tetragonal Hf3Se2 [I4/mmm, tetragonal] by r²SCAN+rVV10 -> shear elastic modulus 51.4 GPa, E-modulus 124 GPa, Poisson ratio (ν) 0.20, mass density 10.9 g/cm^3, bulk modulus 51.9 GPa, A_U 2.7
tetragonal ScHf4Zn5 [P4/mmm, tetragonal] by DFT-r2SCAN -> ε_2 at 0.5 eV excluding the intraband (Drude) term 26, ε_2 at 0.75 eV excluding the intraband (Drude) term 28, ε_2 at 1 eV excluding the intraband (Drude) term 26, ε_2 at 1.25 eV excluding the intraband (Drude) term 26, ε_2 at 1.5 eV excluding the intraband (Drude) term 27, ε_2 at 2 eV excluding the intraband (Drude) term 26
C19H11Cl2CuN3OS2 [P-1] by r²SCAN+rVV10 -> average Cu Bader charge 1.10 e, average C Bader charge 0.17 e, average O Bader charge -1.16 e, average N Bader charge -1.29 e, average H Bader charge 0.12 e, average S Bader charge 0.40 e
monoclinic RhIr2Pt2 [C2/m, monoclinic] by DFT-r2SCAN -> average Bader volume per Rh atom 13.0 Å³, average Bader volume per Ir atom 14.8 Å³, average Bader volume per Pt atom 15.0 Å³